An As substitutional on Te in ordered HfS<sub>0.5</sub>SeTe<sub>0.5</sub> (P3m1) (1 in 4) was studied in DFT (LDA) (remark: doubtful: the average over energy may be far from the value at the Fermi level itself, and can even change the other way), where its average DOS within approximately ±0.4 eV of the Fermi level equals 0.208 states/eV per atom.
Within DFT-PBEsol, a P substitutional on S in Al<sub>2</sub>CS (R3m) (14.3% P) is found to have an average DOS within approximately ±0.4 eV of the Fermi level of 0.180 states/eV per atom.